Simulation summary

Compound, System, Method, Remark, "Integrated IR absorption intensity per cell, polarised along the surface normal [km/mol]"
bare silicon (001) surface with a 2×1 reconstruction, "band of the Si-Si stretch of SiH2 bonded to Si (one mode per cell) at the reacting site after the step Si2H6(g) → Si2H5* + H* (at the two atoms of one dimer (bare Si and bare Si)), 2.4 nm² surface cell", r²SCAN+rVV10, "not checked against measurements; this method's intensities are noisy on Si and Ge, and weak ones by twofold or more; the product may have lower forms", 1.2
β-phase Si₃N₄ (0001) surface with areal densities of 6.0 NH₂/nm² and 6.0 NH/nm², "band of the antisymmetric Si-N stretch of NH bonded to two Si (one mode per cell) at the reacting site after the step N-H* + SiH2I2 → N-SiH2I* + HI, 1.5 nm² surface cell", rev-vdW-DF2, not checked against measurements; the product may have lower forms, 96
"hydroxylated α-cristobalite SiO₂(101) (single silanols, 4.9 OH/nm²)", "band of the O-H stretch of OH bonded to Hf (the 3rd highest in wavenumber of 3 such; one mode per cell) at the reacting site before the step Hf-O-H* + SiCl4 → Hf-O-SiCl3* + HCl (earlier: HfCl4 binds at O-H and loses Cl as HCl, then H2O replaces the grafted group's Cl with OH, releasing HCl (three times)), 1.6 nm² surface cell", r²SCAN+rVV10, not checked against measurements, 19